First-principles data

crystal, symmetry, system, theory, mean distance to the closest neighbouring atom [Å], distance between the top and bottom atomic planes of the slab [Å], minimum nearest-neighbour distance [Å]
La2PtGa, P21/m, "(010) surface, 8.6 Å film", r²SCAN, 2.814, 6.604, 2.636
V-Pd compound V4Pd5, I4/mmm, "(001) surface, 3.7-Å-thick slab", r²SCAN, 2.442, 1.902, 2.275
ScW, P4/nmm, "(100) surface, 11.2 Å film", r²SCAN, 2.718, 9.781, 2.488
Ti2BN, Cmcm, "(100) surface, 4.7-Å-thick slab", r²SCAN, 1.918, 3.200, 1.716